compound  symmetry  system  theory  remark  result
cubic GaP  -  N interstitial  HSE06  a lower state may be missing; this method missed its lab check on levels  ZPL energy for hole capture by the -1 charge state 1.44 eV; relaxation energy for hole capture in charge state -1 0.40 eV; avg. phonon energy (h⁺ capture at q = -1) 29 meV; classical hole capture barrier (q = -1) 0.69 eV; free-to-bound emission peak (radiative hole capture, initial q = -1) 1.05 eV; full width at half maximum of the emission band at 300 K for hole capture at charge -1 0.35 eV
3C-SiC  -  Nb on the Si site  r2SCAN with HSE06 band edges + a polaron self-interaction correction  -  ZPL energy for hole capture by the 0 charge state 2.05 eV; relaxation energy for hole capture in charge state 0 0.29 eV; avg. phonon energy (h⁺ capture at q = 0) 84 meV; HR factor S, lower limit (h⁺ capture, charge state 0) 3.5; classical hole capture barrier (q = 0) 2.63 eV; full width at half maximum of the emission band at 300 K for hole capture at charge 0 0.38 eV
cubic Sc2O3  -  Cu on the Sc site, at the 8a Wyckoff position with 6 O nearest neighbours, average distance 2.12 Å  r2SCAN with HSE06 band edges  this method missed its lab check on levels  zero-phonon line for electron capture in charge state 0 3.42 eV; relaxation energy E_rel (electron capture, initial charge 0) 0.96 eV; ⟨ħω⟩ (e⁻ capture, initial q = 0) 62 meV; S (Huang–Rhys, lower bound) for e⁻ capture at q = 0 15.4; classical NMP barrier (e⁻ capture, initial charge state 0) 1.57 eV; photoluminescence linewidth at 300 K for recombination of a conduction-band electron with the defect in charge state 0 0.63 eV
h-BN  P63/mmc  C on B's site  HSE06  this method missed its lab check on levels  ZPL energy for hole capture by the 0 charge state 3.51 eV; relaxation energy for hole capture in charge state 0 0.43 eV; avg. phonon energy (h⁺ capture at q = 0) 168 meV; HR factor S, lower limit (h⁺ capture, charge state 0) 2.6; classical hole capture barrier (q = 0) 5.48 eV; free-to-bound emission peak (radiative hole capture, initial q = 0) 3.08 eV
alpha-Ga2O3  R-3c  Nb on the Ga site  DD-RSH-CAM  -  ZPL energy for hole capture by the +1 charge state 4.49 eV; relaxation energy for hole capture in charge state +1 1.21 eV; avg. phonon energy (h⁺ capture at q = +1) 79 meV; HR factor S, lower limit (h⁺ capture, charge state +1) 15.3; classical hole capture barrier (q = +1) 2.23 eV; free-to-bound emission peak (radiative hole capture, initial q = +1) 3.28 eV
trigonal Te  P3121  interstitial P  HSE06  an unsure finite-size correction; a lower state may be missing; a charge may not be stable; this method missed its lab check on levels  zero-phonon line for electron capture in charge state 0 0.38 eV; relaxation energy E_rel (electron capture, initial charge 0) 0.22 eV; ⟨ħω⟩ (e⁻ capture, initial q = 0) 10 meV; S (Huang–Rhys, lower bound) for e⁻ capture at q = 0 21.2; classical NMP barrier (e⁻ capture, initial charge state 0) 0.03 eV
2H-MoS2  -  Co on the Mo site  r2SCAN+rVV10 with HSE06 band edges  this method missed its lab check on levels  zero-phonon line for electron capture in charge state 0 0.80 eV; relaxation energy E_rel (electron capture, initial charge 0) 0.11 eV; ⟨ħω⟩ (e⁻ capture, initial q = 0) 27 meV; S (Huang–Rhys, lower bound) for e⁻ capture at q = 0 4.0; classical NMP barrier (e⁻ capture, initial charge state 0) 1.09 eV; photoluminescence linewidth at 300 K for recombination of a conduction-band electron with the defect in charge state 0 0.18 eV
YAl3N4  Cm  H on N's site, an ordered alloy, on the 2a site with 2 Al + 2 Y neighbours at a mean 1.99 Å  DD-RSH-CAM  -  ZPL energy for hole capture by the +1 charge state 2.46 eV; relaxation energy for hole capture in charge state +1 1.01 eV; avg. phonon energy (h⁺ capture at q = +1) 68 meV; HR factor S, lower limit (h⁺ capture, charge state +1) 14.9; classical hole capture barrier (q = +1) 0.52 eV; free-to-bound emission peak (radiative hole capture, initial q = +1) 1.45 eV
monoclinic ZrO2  -  H on the O site, Wyckoff position 4e, coordinated by 3 Zr and 1 O at an average distance of 2.21 Å  DD-RSH-CAM  this method missed its lab check on levels  ZPL energy for hole capture by the 0 charge state 5.60 eV; relaxation energy for hole capture in charge state 0 0.96 eV; avg. phonon energy (h⁺ capture at q = 0) 71 meV; HR factor S, lower limit (h⁺ capture, charge state 0) 13.5; classical hole capture barrier (q = 0) 5.63 eV; free-to-bound emission peak (radiative hole capture, initial q = 0) 4.64 eV
rhombohedral AlF3  -  O interstitial  r2SCAN with HSE06 band edges  a lower state may be missing  ZPL energy for hole capture by the -1 charge state 6.02 eV; relaxation energy for hole capture in charge state -1 3.04 eV; avg. phonon energy (h⁺ capture at q = -1) 54 meV; HR factor S, lower limit (h⁺ capture, charge state -1) 56.0; classical hole capture barrier (q = -1) 0.73 eV; full width at half maximum of the emission band at 300 K for hole capture at charge -1 1.08 eV
anatase (TiO2)  -  vanadium on the Ti site  r2SCAN with HSE06 band edges  this method missed its lab check on levels  ZPL energy for hole capture by the 0 charge state 2.50 eV; relaxation energy for hole capture in charge state 0 0.75 eV; avg. phonon energy (h⁺ capture at q = 0) 89 meV; HR factor S, lower limit (h⁺ capture, charge state 0) 8.5; classical hole capture barrier (q = 0) 1.02 eV; full width at half maximum of the emission band at 300 K for hole capture at charge 0 0.63 eV
cubic SrTiO3  Pm-3m  C on the O site  r2SCAN with HSE06 band edges  -  ZPL energy for hole capture by the -2 charge state 2.45 eV; relaxation energy for hole capture in charge state -2 0.89 eV; avg. phonon energy (h⁺ capture at q = -2) 67 meV; HR factor S, lower limit (h⁺ capture, charge state -2) 13.3; classical hole capture barrier (q = -2) 0.68 eV; full width at half maximum of the emission band at 300 K for hole capture at charge -2 0.62 eV
alpha-Si3N4  P31c  Br on the N site, 6c Wyckoff site, 3 Si neighbors, mean distance 1.73 Å  r2SCAN with HSE06 band edges  -  ZPL energy for hole capture by the -1 charge state 3.63 eV; relaxation energy for hole capture in charge state -1 1.01 eV; avg. phonon energy (h⁺ capture at q = -1) 68 meV; classical hole capture barrier (q = -1) 1.71 eV; full width at half maximum of the emission band at 300 K for hole capture at charge -1 0.66 eV
MgO  Fm-3m  Na on Mg's site  HSE06  not checked against measurements  zero-phonon line for electron capture in charge state 0 6.23 eV; relaxation energy E_rel (electron capture, initial charge 0) 0.94 eV; ⟨ħω⟩ (e⁻ capture, initial q = 0) 67 meV; S (Huang–Rhys, lower bound) for e⁻ capture at q = 0 14.0; classical NMP barrier (e⁻ capture, initial charge state 0) 7.39 eV; Eem (radiative e⁻ capture, initial charge 0) 5.29 eV
monoclinic HfZrO4  P21  La on the Zr site, alloy with ordered site occupancies  r2SCAN with HSE06 band edges + a polaron self-interaction correction  this method missed its lab check on levels  zero-phonon line for electron capture in charge state 0 4.82 eV; relaxation energy E_rel (electron capture, initial charge 0) 1.15 eV; ⟨ħω⟩ (e⁻ capture, initial q = 0) 55 meV; S (Huang–Rhys, lower bound) for e⁻ capture at q = 0 21.1; classical NMP barrier (e⁻ capture, initial charge state 0) 2.91 eV; photoluminescence linewidth at 300 K for recombination of a conduction-band electron with the defect in charge state 0 0.67 eV
zinc-blende CdS  -  P interstitial  HSE06  a lower state may be missing; a charge may not be stable; this method missed its lab check on levels  zero-phonon line for electron capture in charge state +2 1.20 eV; relaxation energy E_rel (electron capture, initial charge +2) 0.68 eV; Eem (radiative e⁻ capture, initial charge +2) 0.52 eV; photoluminescence linewidth at 300 K for recombination of a conduction-band electron with the defect in charge state +2 0.46 eV
2H-WS2  P63/mmc  interstitial Ti  DD-RSH-CAM  a lower state may be missing; a less sure level; a charge may not be stable; this method missed its lab check on levels  ZPL energy for hole capture by the +1 charge state 1.24 eV; relaxation energy for hole capture in charge state +1 0.05 eV; free-to-bound emission peak (radiative hole capture, initial q = +1) 1.19 eV; full width at half maximum of the emission band at 300 K for hole capture at charge +1 0.12 eV
zinc-blende BP  F-43m  interstitial Cr  r2SCAN with HSE06 band edges  a lower state may be missing  zero-phonon line for electron capture in charge state +1 1.21 eV; relaxation energy E_rel (electron capture, initial charge +1) 0.09 eV; ⟨ħω⟩ (e⁻ capture, initial q = +1) 59 meV; S (Huang–Rhys, lower bound) for e⁻ capture at q = +1 1.5; classical NMP barrier (e⁻ capture, initial charge state +1) 3.46 eV; photoluminescence linewidth at 300 K for recombination of a conduction-band electron with the defect in charge state +1 0.19 eV
sinoite (Si2ON2)  -  Re on the Si site  HSE06  -  zero-phonon line for electron capture in charge state +1 3.89 eV; relaxation energy E_rel (electron capture, initial charge +1) 0.79 eV; ⟨ħω⟩ (e⁻ capture, initial q = +1) 107 meV; S (Huang–Rhys, lower bound) for e⁻ capture at q = +1 7.4; classical NMP barrier (e⁻ capture, initial charge state +1) 3.06 eV; Eem (radiative e⁻ capture, initial charge +1) 3.10 eV
orthorhombic YF3  Pnma  Sn on the Y site  r2SCAN with HSE06 band edges  this method missed its lab check on levels  ZPL energy for hole capture by the 0 charge state 5.20 eV; relaxation energy for hole capture in charge state 0 2.07 eV; avg. phonon energy (h⁺ capture at q = 0) 49 meV; HR factor S, lower limit (h⁺ capture, charge state 0) 41.8; classical hole capture barrier (q = 0) 1.19 eV; full width at half maximum of the emission band at 300 K for hole capture at charge 0 0.87 eV
wurtzite ZnO  P63mc  Mo on Zn's site  r2SCAN with HSE06 band edges  an unsure finite-size correction  ZPL energy for hole capture by the +2 charge state 1.31 eV; relaxation energy for hole capture in charge state +2 1.10 eV; avg. phonon energy (h⁺ capture at q = +2) 65 meV; classical hole capture barrier (q = +2) 0.01 eV
Zn2SnO4  P4122  Au on Zn's site, on the 4c site with 4 O neighbours at a mean 1.99 Å  r2SCAN with HSE06 band edges  this method missed its lab check on levels  zero-phonon line for electron capture in charge state +1 2.12 eV; relaxation energy E_rel (electron capture, initial charge +1) 0.79 eV; ⟨ħω⟩ (e⁻ capture, initial q = +1) 53 meV; classical NMP barrier (e⁻ capture, initial charge state +1) 0.56 eV; photoluminescence linewidth at 300 K for recombination of a conduction-band electron with the defect in charge state +1 0.55 eV
rhombohedral YOF  -  W interstitial  HSE06  a lower state may be missing; this method missed its lab check on levels  zero-phonon line for electron capture in charge state +3 3.96 eV; relaxation energy E_rel (electron capture, initial charge +3) 0.90 eV; ⟨ħω⟩ (e⁻ capture, initial q = +3) 59 meV; S (Huang–Rhys, lower bound) for e⁻ capture at q = +3 15.2; classical NMP barrier (e⁻ capture, initial charge state +3) 2.60 eV; Eem (radiative e⁻ capture, initial charge +3) 3.06 eV
Pb2ZrTiO6  R3m  As on Pb's site, on the 3a site with 9 O neighbours at a mean 2.77 Å  HSE06  this method missed its lab check on levels  ZPL energy for hole capture by the 0 charge state 3.25 eV; relaxation energy for hole capture in charge state 0 0.74 eV; avg. phonon energy (h⁺ capture at q = 0) 80 meV; classical hole capture barrier (q = 0) 2.13 eV; free-to-bound emission peak (radiative hole capture, initial q = 0) 2.51 eV; full width at half maximum of the emission band at 300 K for hole capture at charge 0 0.60 eV
alpha-Al2O3  -  Pd on the Al site  r2SCAN with HSE06 band edges  -  zero-phonon line for electron capture in charge state 0 4.20 eV; relaxation energy E_rel (electron capture, initial charge 0) 1.29 eV; ⟨ħω⟩ (e⁻ capture, initial q = 0) 88 meV; S (Huang–Rhys, lower bound) for e⁻ capture at q = 0 14.6; classical NMP barrier (e⁻ capture, initial charge state 0) 1.65 eV; photoluminescence linewidth at 300 K for recombination of a conduction-band electron with the defect in charge state 0 0.82 eV
2H-MoSe2  -  Mg on the Mo site  DD-RSH-CAM  -  ZPL energy for hole capture by the -2 charge state 1.00 eV; relaxation energy for hole capture in charge state -2 0.05 eV; free-to-bound emission peak (radiative hole capture, initial q = -2) 0.95 eV; full width at half maximum of the emission band at 300 K for hole capture at charge -2 0.12 eV
cristobalite-like GeSe2  I-42d  P on the Se site  r2SCAN+rVV10 with HSE06 band edges  this method missed its lab check on levels  zero-phonon line for electron capture in charge state 0 1.26 eV; relaxation energy E_rel (electron capture, initial charge 0) 0.30 eV; ⟨ħω⟩ (e⁻ capture, initial q = 0) 28 meV; S (Huang–Rhys, lower bound) for e⁻ capture at q = 0 10.5; classical NMP barrier (e⁻ capture, initial charge state 0) 0.78 eV; photoluminescence linewidth at 300 K for recombination of a conduction-band electron with the defect in charge state 0 0.31 eV
2H-WSe2  -  Ni on the W site  DD-RSH-CAM  this method missed its lab check on levels  zero-phonon line for electron capture in charge state 0 0.99 eV; relaxation energy E_rel (electron capture, initial charge 0) 0.10 eV; ⟨ħω⟩ (e⁻ capture, initial q = 0) 16 meV; S (Huang–Rhys, lower bound) for e⁻ capture at q = 0 6.2; classical NMP barrier (e⁻ capture, initial charge state 0) 1.95 eV; Eem (radiative e⁻ capture, initial charge 0) 0.89 eV
cuprite (Cu2O)  -  Ti interstitial  HSE06  a lower state may be missing; this method missed its lab check on levels  zero-phonon line for electron capture in charge state +3 1.33 eV; relaxation energy E_rel (electron capture, initial charge +3) 0.69 eV; ⟨ħω⟩ (e⁻ capture, initial q = +3) 17 meV; S (Huang–Rhys, lower bound) for e⁻ capture at q = +3 41.2; classical NMP barrier (e⁻ capture, initial charge state +3) 0.15 eV; Eem (radiative e⁻ capture, initial charge +3) 0.65 eV
ceria (CeO2)  Fm-3m  Mg on Ce's site  HSE06  -  zero-phonon line for electron capture in charge state +1 2.23 eV; relaxation energy E_rel (electron capture, initial charge +1) 1.14 eV; ⟨ħω⟩ (e⁻ capture, initial q = +1) 87 meV; S (Huang–Rhys, lower bound) for e⁻ capture at q = +1 13.2; classical NMP barrier (e⁻ capture, initial charge state +1) 0.26 eV; Eem (radiative e⁻ capture, initial charge +1) 1.09 eV
gamma-InSe  R3m  F on Se's site, on the 3a site with 3 In neighbours at a mean 2.65 Å  r2SCAN+rVV10 with HSE06 band edges  this method missed its lab check on levels  ZPL energy for hole capture by the -1 charge state 0.78 eV; relaxation energy for hole capture in charge state -1 0.30 eV; avg. phonon energy (h⁺ capture at q = -1) 15 meV; HR factor S, lower limit (h⁺ capture, charge state -1) 19.2; classical hole capture barrier (q = -1) 0.20 eV; full width at half maximum of the emission band at 300 K for hole capture at charge -1 0.30 eV
cubic GaSb  -  H on the Sb site  r2SCAN+rVV10 with HSE06 band edges  an unsure finite-size correction  ZPL energy for hole capture by the -1 charge state 0.57 eV; relaxation energy for hole capture in charge state -1 0.29 eV; avg. phonon energy (h⁺ capture at q = -1) 20 meV; HR factor S, lower limit (h⁺ capture, charge state -1) 14.4; classical hole capture barrier (q = -1) 0.07 eV